Calculated properties

Crystal & Space group & Theory & Density ρ [g/cm³] & Energy relative to competing phases [meV atom⁻¹] & Cohesive energy per atom [eV per atom] & Density of states at the Fermi level [per eV per atom] \\
\hline
Ni$_2$ZrGe & Pnma, No. 62 & r2SCAN & 8.18 & 70 & 5.32 & 0.48 \\
Zr$_{63}$Os & Im$\bar{3}$m, No. 229 & r2SCAN & 6.68 & 97 & 5.65 & 1.47 \\